Simulation summary

Formula  Space group  System  Functional  Remark  Result
CdI2-type PdTe<sub>2</sub>  -  -  DFT-HSE06  -  density of states within about 0.2 eV of the Fermi level 0.370 states/eV per atom; mean Fermi velocity 6.704 10⁵ m/s
Ta<sub>3</sub>ZnN  Cmcm  at a pressure of 4 GPa  DFT-PBEsol  -  volume 14 Å³ per atom
Ca<sub>3</sub>NbN<sub>3</sub>  Cmcm  -  DFT-PBEsol  doubtful  static dielectric constant 20
SrGeF  R-3m  under +6.75% shear between [1-100] and [11-20]  DFT-r2SCAN  -  theoretical band gap 0.6 eV